Calculated properties

[an optimally tuned hybrid (PBE-based, with a spin-orbit correction)] Ba3Bi2Si3O12 (space group P-3): offset of the lowest direct gap above the band gap, calculated with the optimally tuned hybrid = 0.25 eV
[HSE06] calcium scandium aluminum oxide (Ca2ScAlO5) (space group Ima2): calculated band gap E_g = 5.18 eV